Simulation summary

gas-phase abstraction Co(Me-amd)2 + CH3 → Co(CH3NC(CH2)NCH3)(Me-amd) + CH4, Me-amd: N,N'-dimethylacetamidinate
functional: ωB97X-D3(BJ)
distance between the C and H atoms of the reacting bond in the first reactant: 1.10 Å
BO_Mayer(C–H) of the reacting bond in reactant 1: 0.94
Hirshfeld partial charge on the Co atom of the first reactant: 0.37 e
Hirshfeld (stockholder) charge on the carbon atom at the site of reaction in the first reactant: -0.11 e

aqueous Ge-O scission with HF₂⁻ as the etching species (Ge(OH)₃-OGe(OH)₃ cluster for GeO₂), 2 further explicit waters, etchant at 1 mol/L, associative path
functional: LC-ωPBE-D3(BJ)/SMD//B3LYP-D4
remark: this method missed its lab check
complexation free energy at 25 °C (reactant complex minus separated reactants): 1.5 kJ/mol
G_rel of the Ge–F bond-forming, H-transfer transition state TS1 (25 °C, zero at separated reactants): 15.4 kJ/mol
ΔG_IM relative to the sum of the isolated reactants (adduct intermediate, T = 25 °C): 9.1 kJ/mol
Gibbs free energy ΔG at 25 °C of the second transition state, in which the Ge–O bond breaks and H is transferred, referenced to infinitely separated reactants: 20.0 kJ/mol
free energy of the product complex with respect to the isolated reactants at 25 °C: -13.7 kJ/mol

the reaction WO2Cl2* → WO2Cl* + Cl* on Si-terminated tetragonal WSi2(112) precovered with 14.5 Si per nm², 1.24 nm² cell
functional: rev-vdW-DF2
remark: the search may have missed a lower arrangement of the layer
d(W–Cl) at the transition state for the bond being cleaved: 2.92 Å
imaginary frequency of the transition state (magnitude, rigid slab): 32 1/cm
net charge on the adsorbate at the saddle point (Bader partitioning): -2.31 e
zero-point energy correction to the forward activation energy: -0.01 eV

TaN (P6̄m2, No. 187), Cl bound to the N vacancy, Cl next to 6 Ta and 8 N
functional: DFT-r2SCAN
Bader charge on Cl: -1.01 e
QTAIM atomic basin volume of Cl: 13.0 Å³

cleavage of adsorbed N₂H₄ into 2 surface-bound NH₂ fragments on the (101̄5) surface of ruthenium already carrying 1.8 acetylacetonate groups per square nanometer, 1.69 nm² cell, acac: acetylacetonate
functional: rev-vdW-DF2
stretched N–N distance of the dissociating bond in the transition state: 1.90 Å
imaginary frequency of the transition state (magnitude, rigid slab): 408 1/cm
net charge on the adsorbate at the saddle point (Bader partitioning): -0.04 e
zero-point energy correction to the forward activation energy: -0.12 eV

wurtzite AlN (P63mc), Mg on Al's site next to Zn on Al's site, charge -1, spin 1/2, about Cs symmetry, nucleus: N with 3 Al at 1.85 to 1.88 Å and 1 Zn at 1.99 Å, 3.2 Å from the atom with the most spin, mean of 2 alike
functional: r2SCAN on HSE06 geometries
remark: in a test radical the isotropic part was over 25% off the all-electron value
isotropic hyperfine parameter A_iso of ¹⁴N: 5.50 MHz
nitrogen-14 anisotropic hyperfine parameter (A∥ − a)/2: 3.93 MHz

Σ5 (310) symmetric tilt grain boundary about the [001] axis in L12 Al₃Sc, with Ta substituting for Sc, 0.95 solute atoms per nm²
functional: DFT-r2SCAN
remark: not checked against measurements
minimum E_seg with respect to an equivalent bulk Al₃Sc site (negative if bound): -0.48 eV

an extra V atom in amorphous Si3N4, charge +2, mean over cells' lowest sites
functional: DFT-r2SCAN
remark: this method missed its lab check; a learned potential made the glass; the guest binds to a flaw of the glass in some cells
nearest-neighbor distance of V: 2.03 Å

Pd₂Si (P6̄2m, No. 189), Si-site Pt, the lowest of the inequivalent sites, rich limits set by the pure elements or spontaneous vacancies, ignoring other compounds
functional: optB86b-vdW on r2SCAN geometries
remark: not checked against measurements
Pt impurity formation energy in the Pd-rich limit, referenced to bulk Pt: 0.07 eV
Pt impurity formation energy in the Si-rich limit, referenced to bulk Pt: 2.09 eV

a 6-atom Au cluster on TiN(111), with a full layer of F in the places of the next N, lowest heaped or upright form
functional: r2SCAN+rVV10
remark: an idealized termination
minimum intra-cluster Au-Au bond length: 2.59 Å
minimum distance to surface F atoms: 2.85 Å
sum of the Bader charges of the cluster atoms: 0.06 e
μ_spin(cluster), Hirshfeld: 0.0 μ_B
energy to detach the cluster from the support with its shape held frozen (positive if bound): 0.74 eV

the aqueous cleavage of the Ge-O bond of Ge(GeH3)3-OGeH3 (a cluster model of germanium's native oxide) by H3PO4, 3 further explicit waters, etchant at 1 mol/L, associative path
functional: r2SCAN-D4/SMD//B3LYP-D4
remark: this method missed its lab check
activation free energy at 25 °C (largest rise from the reactants or any earlier minimum): 63.6 kJ/mol
log10 k (Eyring, per bond, k in s⁻¹, 25 °C, 1 M etchant): 1.6

gas-phase dissociation SiPhCl3 → SiPhCl2 + Cl
functional: CCSD(T)//ωB97X-D3(BJ)
remark: not checked against measurements
BDE at 0 K: 4.74 eV

Cu2O (Pn-3m), Na on Cu's site next to Na on Cu's site, charge 0, atom: Na with 4 O at 2.20 to 2.38 Å and 3 Cu at 2.64 to 2.79 Å, part of the defect
functional: HSE06 ΔSCF on r2SCAN geometries
remark: such values missed their lab check, which had only other elements
Na 1s XPS chemical shift vs. Na on the Cu site (q = 0): -0.03 eV

the reaction Ir(cyclo[CCH2CH2CHCHCH2CH2CH])(Cp)* → Ir(Cp)* + cyclo[CCH2CH2CHCHCH2CH2CH]* on Ir(100)
functional: optB88-vdW//rev-vdW-DF2
remark: this method puts whole depositions too far uphill; an adsorbate's ring lies on the surface, and has nearly left its metal
ΔE of reaction with adsorbates at infinite separation: -0.24 eV

MFM capacitor at V = 0 (film: Pca21 HfO₂ (001), both electrodes: W (110)), 8 cation planes thick, bcc W strained to fit the film, abrupt single-domain model, polarization counted from cubic fluorite, polarized from bottom to top, with one O moved from the film's outermost layer into the electrode at the bottom interface, one per 79 Å², neutral cell
functional: r2SCAN+rVV10
remark: not checked against measurements
nearest W-to-vacancy distance (relaxed): 1.85 Å
nearest O-to-vacancy distance (relaxed): 2.44 Å
nearest Hf-to-vacancy distance (relaxed): 2.11 Å
equilibrium distance from the moved O to the nearest W: 2.02 Å
distance from the moved O to the nearest O (after relaxation): 2.54 Å

4H-SiC (P6₃mc, No. 186), B–Mg defect pair (B_{C}–Mg_{Si}), 4H polytype, charge 0, spin 1/2, on the hexagonal site of Si and the quasi-cubic site of C, about C1 symmetry, nucleus: Si with 4 C at 1.86 to 1.89 Å, 1.86 Å from the atom with the most spin, the higher in isotropic coupling's size of 2 such
functional: DFT-HSE06
remark: this charge is never the stable one; the isotropic part lacks core polarization
weakest principal silicon-29 hyperfine coupling: 25.5 MHz
²⁹Si principal hyperfine coupling constant (intermediate in magnitude): 27.7 MHz
²⁹Si HF tensor principal value A_ii (largest in magnitude): 29.3 MHz

periodic bulk crystal of BaF₂ (Fm-3m), etch reaction BaF2(s) + CO(g) → BaF2(CO)(g)
functional: RPBE//r2SCAN+rVV10
remark: only r2SCAN+rVV10 has a lab check's verdict
ΔE_overall per atom removed: 2.66 eV

interstitial F in amorphous In2O3, mean over sites
functional: HSE06 (relaxed in HSE06) + transition-state theory with r2SCAN prefactors
remark: a learned potential made the glass; not checked against measurements; a lower hop is often missed; one hop doesn't show how mobile it is
log10 of the lowest-barrier hop rate per second, charge -1, F moving to another site, at 100 °C: -0.4
log10 of the lowest-barrier hop rate per second, charge -1, F moving to another site, at 250 °C: 3.3
log10 of the lowest-barrier hop rate per second, charge -1, F moving to another site, at 400 °C: 5.4

bare hexagonal La2O3(0001), O atom (in OH; bonded to H, and to 3 La of the surface; donating an H bond to O) of reacted H2O2 (split into 2 × OH (on La)), coverage 0.83 per nm²
functional: r2SCAN ΔSCF on r2SCAN+rVV10 geometries
remark: not checked against measurements; other products may be lower; a little less sure, as it converged slowly
BE(O 1s) − BE(O 1s of O bonded to H and O in gaseous H₂O₂): -5.74 eV
ΔE_FS(O 1s) relative to O bonded to H and O in gas-phase H₂O₂: -2.97 eV

the reaction Rh(acac)3* → Rh(CH3C(O)CHC(CH2)O)(acac)2* + H* on Rh(100), acac: acetylacetonate
functional: RPBE//rev-vdW-DF2
remark: this method puts whole depositions too far uphill
ΔE of reaction with adsorbates at infinite separation: -0.57 eV

amorphous Al3O3N, reaction Al-O + NH3 → Al-NH2 + H-O of one molecule with one Al-O bond, at one 1.78 Å bond picked for a low transition state and for a low product, with the attacked Al bonded to 4 O and 1 N, and the leaving O to 3 Al at angles of 131° and 134° to the bond, at the transition state
functional: r2SCAN+rVV10
remark: a learned potential made the glass; other bonds change too; the attacked bond doesn't fully break
imaginary frequency (rest of the glass fixed): 255 1/cm
internuclear distance r between the attacked aluminum and the leaving oxygen: 1.85 Å
Al···N separation of the attacked centre and the guest molecule's N: 2.47 Å
distance of the transferred hydrogen atom from the molecule's nitrogen atom: 1.40 Å
distance of the transferred hydrogen atom from the leaving oxygen atom: 1.09 Å

α-quartz SiO2(10-10) with 7.6 vicinal silanols per nm², etch step (*O)3SiF + HF(g) + NH3(g) → (*O)2SiF2 + *OH + NH3(g) (HF breaking the Si-O back bond, with NH3 as the proton's relay), 1.31 nm² cell
functional: r2SCAN+rVV10
remark: this method missed its lab check on barriers; a better way to the gas may need less; a higher saddle may lie on the way; a proton is already shared or passed in the adsorbed state; the reference surface relaxed to a lower form
overall energy barrier (largest increase from any state to a subsequent one, including desorption): 2.12 eV

bare C54-TiSi2(001), surface Ti atom (bonded to 8 Si, and to F of the adsorbate; 0.2 Å above the adsorbate-free surface's top heavy atom; one of 2 alike) beside reacted SF4 (split into S (on Si and Ti), 3 × F (on Ti) and F (on Si and Ti)), coverage 0.64 per nm²
functional: r2SCAN+rVV10
remark: the thin slab distorts; the surface is metastable, as it has a lower form; other products may be lower
d_min(Ti–Si): 2.63 Å
longest Ti–Si bond: 2.85 Å
Ti–F bond length to the adsorbate: 1.79 Å

bare monoclinic HfO2(001), Cl atom (bonded to Al, and to Hf of the surface) of intact adsorbed AlMe2Cl, coverage 0.95 per nm²
functional: HSE06 ΔSCF on r2SCAN+rVV10 geometries
remark: its lab check passed, but had no case like this; the surface is metastable, as it has a lower form; a bond of the surface opens
Cl 2p3/2 core ionization energy (relative to the vacuum level of the surface with no adsorbate, calibrated using one experimental peak): 205.01 eV